Calculated properties

## KSbBr2F4 (P42/m)
DFT (r2SCAN) results
electron density of states mass: 1.1 m_e
effective density of conduction states at 300 K: 3.1e+19 per cm³
distance to the next conduction band: 0.00 eV
hole mass: 4.0 m_e
hole density of states mass: 7.7 m_e
effective density of valence states at 300 K: 5.4e+20 per cm³

## Rb2LaNpS4 (P2/m)
r²SCAN+rVV10 results
electron density of states mass: 1.2 m_e
effective density of conduction states at 300 K: 3.3e+19 per cm³
distance to the next conduction band of its spin: 0.02 eV
hole mass: 3.3 m_e
hole density of states mass: 3.3 m_e
effective density of valence states at 300 K: 1.5e+20 per cm³